Simulation summary

According to r2SCAN with semicore states, an O atom (bonded to 1 Ga and 2 Zn at 1.81 to 1.93 Å) in amorphous In-Ga-Zn oxide (In:Ga:Zn = 5:1:6) (defect-free, quenched sample 1) (remark: such values missed their lab check; a learned potential made the glass; the sign means little, as η is near 1) has an electric quadrupole coupling constant C_Q of the O-17 nucleus of 4.88 MHz.
According to RPBE//rev-vdW-DF2, F-adatom-covered β-Mo2N(001) (Mo/N-terminated) (1.08 nm² cell) (remark: not checked against measurements; the surface itself rearranges; at best metastable in rev-vdW-DF2; may be far too high, as forms that rebuild the surface were set aside) has an adsorbate formation energy averaged over the layer, 20.4 nm⁻², with the chemical potential set by F2(g) of -2.61 eV.
According to PBEsol (partly with r2SCAN force constants) + T-matrix and Boltzmann transport, a molybdenum atom occupying an indium lattice site in c-diindium trioxide (C2-symmetric In site, charge +3, no free-carrier scattering, 1e20 defects/cm³) (remark: the same calculation in r2SCAN missed its lab check on dopants that give free carriers; the defect's scattering is probably a little low) has a mean phonon-defect scattering rate τ⁻¹ at a frequency of 0.5 THz of 0.098 ns⁻¹, a mean phonon-defect scattering rate τ⁻¹ at a frequency of 1 THz of 1.4 ns⁻¹, a mean phonon-defect scattering rate τ⁻¹ at a frequency of 1.5 THz of 7.0 ns⁻¹, a mean phonon-defect scattering rate τ⁻¹ at a frequency of 2 THz of 27 ns⁻¹, a mean phonon-defect scattering rate τ⁻¹ at a frequency of 3 THz of 120 ns⁻¹ and a mean phonon-defect scattering rate τ⁻¹ at a frequency of 4 THz of 120 ns⁻¹.
At the r2SCAN+rVV10 level, one Ga adatom on freestanding monolayer h-BN with a ring vacancy of six atoms whose 6 edge atoms each bear one H (where it lands, in a periodic sheet of 72 atoms) shows an E_HOMO vs. vacuum level on the side with the atom of -3.57 eV and a lowest unoccupied molecular orbital (LUMO) energy with respect to the vacuum on the atom's side of the sheet of -2.16 eV.
At the PBE0-D3(BJ)/SMD//B3LYP-D4 with no outer waters level, the aqueous conversion of [Ba(C6H5O7)(H2O)5]⁻ (distorted dodecahedral, singlet, ligand bound by 1 alcohol OH and 2 carboxyl O, protonated at coordinated alcohol O) to [Ba(C6H5O7)(H2O)7]⁻ (capped square antiprismatic, singlet, ligand bound by 2 carboxyl O, protonated at alcohol O) (balanced by liquid water; ligand, in any protonation state: citrate) (remark: not checked against measurements) shows a standard Gibbs energy change at 25 °C of 29.8 kJ/mol.
According to r2SCAN, BPd3 (No. 62) (r2SCAN structure, axes c < a < b) has a ⟨v_F⟩ of 5.49 ×10⁵ m/s.
According to r2SCAN+rVV10//rev-vdW-DF2, cyclo[C(CH2CH3)CH2CH2CH2CH] adsorbed on Mo(110) (remark: the same calculation in rev-vdW-DF2 missed its lab check) has an adsorbate binding energy (negative = attractive) of -1.97 eV and a formation energy referenced to gas-phase CH4 and H2 of 4.69 eV.
According to ωB97M-V/C-PCM//B3LYP-D4, H2F3⁻-mediated Si–O bond scission in the SiO2 model cluster Si(OH)2F-OSi(OH)3 in water (3 further explicit waters, etchant at 1 mol/L, associative path) (remark: this method missed its lab check) has an overall free-energy barrier ΔG‡ (25 °C, largest climb from the reactants or any earlier minimum) of 27.1 kJ/mol and a base-10 logarithm of the per-bond Eyring rate in s⁻¹ at 25 °C and an etchant concentration of 1 mol L⁻¹ of 8.0.
According to PBE0-D3(BJ)//ωB97X-D3(BJ), dissociative electron attachment to gas-phase Zr(CF3)Cl3 forming CF3⁻ and ZrCl3 (remark: not checked against measurements) has a 0 K thermochemical limit for the reaction of 1.16 eV.
At the r2SCAN ΔSCF on r2SCAN+rVV10 geometries level, an O atom (in C8H19MoN2O; bonded to H and Mo; accepting an H bond from O) of the adsorbed product of the step O-Mo(NtBu)2(NMe2)* + H2O → O-Mo(NtBu)2(OH)* + HNMe2 (earlier: Mo(NtBu)2(NMe2)2 binds at O-H and loses NMe2 as HNMe2) on α-cristobalite SiO2(101) slab with single (Q3) silanols at a coverage of 4.9 nm⁻² (coverage 0.61 per nm²) (remark: its lab check passed, but had no case like this; the product may have lower forms) shows an O 1s binding energy (referenced to the vacuum level of the adsorbate-free surface, calibrated to one measured line) of 537.73 eV, an O 1s core-level shift with respect to the substrate line of -0.24 eV, an O 1s BE shift from the substrate line (initial-state part only) of 0.29 eV and an O 1s final-state shift vs. the substrate line of -0.53 eV.
According to r2SCAN, an In atom (bonded to 5 O; 3.32 Å from the defect) at interstitial H (charge +1; as a hydroxyl; nearest metals Zn at 2.3 Å, In at 2.5 Å, Zn at 2.6 Å, In at 2.6 Å and In at 2.8 Å) in amorphous 2:2:1 indium-gallium-zinc oxide (remark: such values missed their lab check, which had only other elements; a learned potential made the glass) has a QCC C_Q for In-115 of -173 MHz and an electric field gradient asymmetry parameter of 0.59.
At the r2SCAN + Boltzmann transport with a constant mean free path level, Cu3Ti (No. 59) (r2SCAN structure, axes a < c < b) (remark: not checked against measurements) shows a three-axis-averaged transverse orbital Δρ/ρ(0) at Bℓ = 100 T nm (ℓ the mean free path) of 1.6 %, a three-axis-averaged transverse orbital Δρ/ρ(0) at Bℓ = 1000 T nm (ℓ the mean free path) of 31 %, an orbital magnetoresistance with field parallel to current (average of three axes, B times mean free path = 100 T nm) of 0.93 % and an orbital magnetoresistance with field parallel to current (average of three axes, B times mean free path = 1000 T nm) of 14 %.
At the RPBE ΔSCF on r2SCAN+rVV10 geometries level, an O atom (bonded to 3 Ru of the surface; one of 3 alike) of reacted O3 (split into 3 × O (on Ru)) on pristine ruthenium (0001) substrate (coverage 0.99 per nm²) (remark: other products may be lower) shows an E_B(O 1s) (E_F = 0, calibrated to one experimental line) of 530.27 eV.
According to HSE06 on r2SCAN+rVV10 geometries, w-SiC with a 180° domain wall on (11-20) (the armchair inversion boundary, at +4% biaxial strain across the polar axis) (remark: not checked against measurements) has a domain wall energy of 444 mJ/m² and an areal energy barrier for rigid domain-wall motion by one step of 511.1 mJ/m².
According to r2SCAN on HSE06 geometries, a defect pair of a substitutional gold impurity and the fluorine interstitial in diamond cubic elemental silicon (No. 227) (charge +1, spin 1/2, about Cs symmetry, nucleus: Si with 4 Si at 2.34 to 2.37 Å, 5.6 Å from the atom with the most spin) (remark: the isotropic part lacks core polarization) has an isotropic hyperfine constant a(²⁹Si) of -24.3 MHz and an axial component b of the ²⁹Si hyperfine tensor (A∥ = a + 2b) of -0.68 MHz.
According to PW6B95-D3(BJ)//ωB97X-D3(BJ), the gas-phase protolysis Si(CH3)3(N(CH3)2) + N2H4 → Si(CH3)2(N(CH3)2)(NHNH2) + CH4 has a heat of reaction ΔH at 298 K of -72.9 kJ/mol.
At the PBEsol on rescaled RPBE geometries level, interstitial N in Co (Fm-3m) (ferromagnetic, under 1 bar each of NH3 and H2, if no compound forms) (remark: the same calculation in RPBE missed its lab check on heats of solution) shows a log10 of the nitrogen solubility (atoms per host atom) at 100 °C of -7.1 and a log10 of the nitrogen solubility (atoms per host atom) at 400 °C of -3.4.
According to one-shot HSE06 on r2SCAN+rVV10 orbitals and geometries, a free-standing (100) film of 4 cation layers cut from monoclinic (P21/c) Hf0.5Zr0.5O2 (Hf and Zr in alternate planes, bare) (remark: not checked against measurements; the k-mesh can miss a band edge) has an ionisation energy I (mean of top and bottom faces) of 8.28 eV, an electron affinity referenced to the mean vacuum level of the two surfaces of 3.08 eV and a calculated energy gap (counting any surface states) of 5.20 eV.
According to DD-r2SCAN + one-dimensional multiphonon theory with HSE06 coupling, a defect pair of an yttrium atom occupying an aluminum lattice site and a missing aluminum atom in wurtzite aluminium nitride (No. 186) (net spin 2 μB at charge -1 and 1 μB at charge -2, in a metastable form at charge -2) (remark: from an extrapolated curve; other routes probably dominate; such values missed their lab check badly, and real capture can be far faster) has a direct multiphonon hole capture cross-section at 300 K, charge state -2 of 2.4e-24 cm².
According to r2SCAN+rVV10, a Pca2_1 ZrO2 (111) slab in vacuum (5 cation layers) (polar axis c, with 1 × (O added as a peroxide) on each face per 46 Å² cell) (remark: the same calculation in HSE06 missed its lab check; it may have no barrier to the lower form; only metastable; the k-mesh can miss a band edge) has an ionisation energy from the bulk band edge (polarisation's positive face) of 6.53 eV and a bulk-referenced ionization potential of the negatively polarized surface of 8.40 eV.
At the ωB97M-V//ωB97X-D3(BJ) level, Cl atom loss from gaseous SiCl2(SH) to form SiCl(SH) (remark: not checked against measurements) shows a ΔE_diss(0 K) of 2.71 eV.
According to r2SCAN + defect scattering theory, a ruthenium-on-silicon antisite in Ru2Si (No. 62) (remark: not checked against measurements) has an isotropic average of the dilute-limit defect resistivity per at.% of 43.1 μΩ cm per at.%, a dilute-limit defect resistivity per at.% for current along a of 50.9 μΩ cm per at.%, a b-axis residual resistivity per atomic percent in the dilute limit of 29.3 μΩ cm per at.% and a residual resistivity increase per at.% of defects along [001], dilute limit of 49.1 μΩ cm per at.%.
At the r2SCAN-D4//PBE0-D3(BJ) level, the gas-phase reaction Bi(NEt2)3 → Bi(NEt2)2 + NEt2 (remark: not checked against measurements) shows a BDE at 298 K of 163.3 kJ/mol.
According to scalar-relativistic CCSD(T), a free pair of neutral manganese and zinc atoms (lowest electronic state found, relative to the separate atoms) (remark: not checked against measurements; less sure, as one determinant describes the pair poorly) has a two-body interaction energy at 1.2 Å separation of 39.25 eV and a two-body interaction energy at 1.8 Å separation of 4.691 eV.
According to LAK on r2SCAN geometries, an O atom (bonded to 1 In, 1 Ga and 1 Zn; 3.45 Å from the defect) at interstitial H (charge +1; as a hydroxyl; nearest metals In at 2.7 Å, In at 2.8 Å, In at 2.9 Å, In at 2.9 Å and In at 3.0 Å) in amorphous 2:3:1 indium-gallium-zinc oxide (remark: such values missed their lab check; a learned potential made the glass) has an electric quadrupole coupling constant C_Q of the O-17 nucleus of 4.90 MHz.
At the LAK on r2SCAN geometries level, an O atom (bonded to 1 In and 2 Ga at 1.84 to 2.16 Å) in amorphous In-Ga oxide (In:Ga = 1:1) (defect-free, quenched sample 4) (remark: such values missed their lab check; a learned potential made the glass) shows an electric quadrupole coupling constant C_Q of the O-17 nucleus of 3.68 MHz.
According to r2SCAN+rVV10, tetrakis(ethylmethylamido)hafnium adsorbed on a full inhibitor layer of ethanol (bound by EtOH → C2H5O* + ½ H2; 6.7 per nm²), less one molecule per cell, on bare W(110) (1.48 nm² cell) (remark: not checked against measurements; the reference layer relaxed to a lower form) has an E_ads of the molecule (negative = bound) of -0.84 eV.
According to r2SCAN-D4//ωB97X-D3(BJ), the reaction AlFCl2(g) + e⁻ → AlFCl⁻(g) + Cl(g) (remark: not checked against measurements) has a 0 K thermochemical limit for the reaction of 2.93 eV.
According to ωB97M-V/SMD//B3LYP-D4, the second saddle point on the path by which water, aided by H3PO4, cleaves the B–O bond of the B2O3 model compound B(OH)2-OB(OH)2 in aqueous solution (3 further explicit waters, etchant at 1 mol/L, associative path; at this point: B-O breaks and 2 H transfers) has a WBI of the B–O bond to the leaving group of 0.57, an IAO charge on the central B atom of 0.91 e and a partial charge on the leaving oxygen from intrinsic atomic orbital analysis of -0.69 e.
At the PBE0-D3(BJ) on r2SCAN+rVV10 geometries level, the reaction Si-O + H2O → Si-OH + H-O of one molecule with one Si-O bond in porous organosilicate glass (SiCOH) with two methyl groups to three Si (modelled as Si27C18O45H54) (at one 1.61 Å bond picked for a low transition state, with the attacked Si bonded to 4 O, and the leaving O to 2 Si at an angle of 148° to the bond) (remark: the glass is a bond-switching model) shows a calculated E_g (Γ point, unreacted cell without the molecule) of 7.77 eV, a calculated HOMO–LUMO gap of the reactant-complex cell at Γ of 7.24 eV, a calculated gamma-point energy gap of the simulation cell at the TS geometry of 7.67 eV and a calculated zone-centre energy gap of the cell at the product geometry of 7.77 eV.
At the scalar-relativistic PBE0 level, a free pair of neutral chlorine and lanthanum atoms (lowest electronic state found, relative to the separate atoms) (remark: not checked against measurements) shows a two-body interaction energy at 0.25 Å separation of 9841.9 eV, a two-body interaction energy at 0.3 Å separation of 6439.3 eV, a two-body interaction energy at 0.35 Å separation of 4330.6 eV, a two-body interaction energy at 0.4 Å separation of 3037.2 eV, a two-body interaction energy at 0.45 Å separation of 2206.5 eV and a two-body interaction energy at 0.5 Å separation of 1647.0 eV.
According to transition-state theory on RPBE//r2SCAN+rVV10, the reaction Bi (second layer) + Ge (top layer) → Bi (top layer) + Ge (second layer) (direct exchange between the top two layers; the two bonded atoms swap places directly, with no adatom or vacancy to help) on clean Ge-terminated Si(001)-(2×1) (2.36 nm² cell) (remark: not checked against measurements) has a log k (base 10, s⁻¹), 400 °C of 8.8, a log k (base 10, s⁻¹), 600 °C of 9.8, a log k (base 10, s⁻¹), 800 °C of 10.4 and a log k (base 10, s⁻¹), 1000 °C of 10.8.